crystal; case; theory; remark; result
Ru(0001) (clean surface); "reaction [C4H7O2]* + HfCp(NMe2)3 → NMe2* + [C4H7O2]Hf(C5H5)(NMe2)2* (HfCp(NMe2)3 = (cyclopentadienyl)tris(dimethylamido)hafnium) at a full inhibitor layer of butanoic acid (bound by nPrCOOH → C4H7O2* + ½ H2; 6.3 per nm²), less one molecule per cell,, 1.57 nm² cell, gas at 10 Pa"; transition-state theory on r2SCAN+rVV10; "not checked against measurements; a structure isn't fully relaxed; a surface atom is drawn up, over an unknown barrier; from a constrained structure, not a true saddle; with estimated vibrations"; "log10 of the pre-exponential factor for the reaction from the adsorbed state in s⁻¹ at 250 °C 8.4; log10 k_fwd (k_fwd in s⁻¹, adsorbed reactant) at 250 °C -55.1"
methylated amorphous SiO2 (a model of SiOCH), with 2.8 Si-CH3 and 1.4 OH per nm²; "reaction [C4H9O3P]H* + Hf(NMe2)4 → [C4H9O3P]Hf(NMe2)3* + HNMe2 (Hf(NMe2)4 = tetrakis(dimethylamido)hafnium) at a full inhibitor layer of butylphosphonic acid (bound by BuPO3H2 + OH* → PC4H10O3* + H2O; 0.7 per nm²), 1.45 nm² cell, gas at 10 Pa"; transition-state theory on r2SCAN+rVV10; "not checked against measurements; from a constrained structure, not a true saddle; one patch of a glass that a learned potential made; the slab may have a lower form; with estimated vibrations"; "log10 of the pre-exponential factor for the reaction from the adsorbed state in s⁻¹ at 250 °C 9.9; log10 k_fwd (k_fwd in s⁻¹, adsorbed reactant) at 250 °C 12.4; base-10 logarithm of the reverse rate coefficient in s⁻¹ at 250 °C -3.1; log10 of the probability of reaction per gas-surface collision at 250 °C -0.5"